{"formula": "wurtzite GaN", "sg": "P6₃mc", "case": "(P_N + Fᵢ) complex, charge 0, spin 1/2, about Cs symmetry, nucleus: Ga with 3 N at 1.92 to 1.95 Å, 1 F at 2.11 Å and 1 P at 2.35 Å, 2.35 Å from the atom with the most spin", "xc": "DD-PBE0 on HSE06 geometries", "remark": "this charge is never the stable one; the isotropic part lacks core polarization", "A_iso(⁶⁹Ga) [MHz]": 17.6, "dipolar hyperfine coupling T(⁶⁹Ga) (A∥ = A_iso + 2T) [MHz]": 20.9}